Calculated properties

[PBEsol] Ba2Pd3AgSb4 in P-4m2, No. 115, V(Pd)⁰ (4-fold site), simulation box of 30 atoms: density of states within about 0.4 eV of the Fermi level = 0.443 states/eV per atom
[v2-sregTM] Mo3Al8 in C2/m, No. 12, Sb(Mo) (11-fold site), 1/9 substitution: density of states within about 0.4 eV of the Fermi level = 0.308 states/eV per atom
[r2SCAN+D3(BJ)-ATM+SOC] BaCaIr2N2 in P-4m2, No. 115: density of states within about 0.4 eV of the Fermi level = 0.318 states/eV per atom
[r2SCAN+SOC] Hf2AgZn2 in P4/mbm, No. 127, N(i)⁰, simulation box of 30 atoms: density of states within about 0.4 eV of the Fermi level = 0.504 states/eV per atom